Calculated properties

Calculations on SrCa2S3 (space group Immm) with DFT-r2SCAN yield a magnitude of e²qQ/h at the Ca site of 0.579 MHz and a Ca NQR frequency ν_NQR (highest line) of 0.121 MHz.
With DFT-r2SCAN, we obtain for KAlP2S7 (space group C2) a magnitude of e²qQ/h at the Al site of 2.56 MHz, an Al NQR frequency ν_NQR (highest line) of 0.752 MHz, a P-site V_zz of 3.21 ×10²¹ V/m² and an electric field gradient asymmetry η at the phosphorus nucleus of 0.17.